Simulation summary

[rev-vdW-DF2] solid Y(C15H26NSi)(C4H14NSi2)2 (C15H26NSi has SMILES Cc1c(C)c(C)[c-]([Si](C)(C)N2CCCC2)c1C, C4H14NSi2 has SMILES C[SiH](C)[N-][SiH](C)C), molecular crystal, SG P21/c, 4 f.u./primitive cell: average Y-N bond distance = 2.386 angstrom, average Y-C bond distance = 2.680 angstrom, closest intermolecular C···H contact = 2.70 angstrom, closest intermolecular H···H contact = 2.19 angstrom, closest intermolecular Si···H contact = 3.33 angstrom